| Compound | Symmetry | Method | Result |
|---|---|---|---|
| LiScIn2Br6 | P21/c, No. 14 | r²SCAN+rVV10 | mean Bader basin volume (Li) 3.9 Å³; mean Bader basin volume (Sc) 10.3 Å³; mean Bader basin volume (In) 29.8 Å³; mean Bader basin volume (Br) 35.4 Å³ |
| HfFeSi2 | Immm, No. 71 | DFT (r2SCAN) | mean Bader basin volume (Hf) 13.0 Å³; mean Bader basin volume (Fe) 11.9 Å³; mean Bader basin volume (Si) 15.4 Å³ |
| TaFe9Al2 | P4/mmm, No. 123 | DFT (r2SCAN) | mean Bader basin volume (Ta) 14.2 Å³; mean Bader basin volume (Fe) 13.3 Å³; mean Bader basin volume (Al) 7.1 Å³ |
| Rb2GaTiBr6 | P21/c, No. 14 | r²SCAN+U+rVV10 | mean Bader basin volume (Rb) 29.1 Å³; mean Bader basin volume (Ga) 21.7 Å³; mean Bader basin volume (Ti) 10.5 Å³; mean Bader basin volume (Br) 38.9 Å³ |